MACE-MPA-0 (machine-learned potential) predicts that As3Ba2Ge2P in #5 has a bulk modulus B of 42 GPa.